## HgBaK$_2$Sb$_2$ [Pmc2$_1$]
DFT-HSE06 results
calculated min. direct gap: 0.33 eV
calculated band gap including spin-orbit coupling: 0.15 eV
calculated min. direct gap (incl. SOC): 0.15 eV

## CoAuS2 [P63/mmc]
DFT-HSE06 results
calculated min. direct gap: 2.33 eV
calculated band gap including spin-orbit coupling: 1.17 eV
calculated min. direct gap (incl. SOC): 2.31 eV

## Ca4Sb6O19 [I23]
DFT-HSE06 results
calculated min. direct gap: 4.24 eV
calculated band gap including spin-orbit coupling: 4.22 eV
calculated min. direct gap (incl. SOC): 4.24 eV

## Nb$_3$Cl$_7$ [Cmce]
DFT-HSE06 results
calculated min. direct gap: 1.45 eV
calculated band gap including spin-orbit coupling: 1.44 eV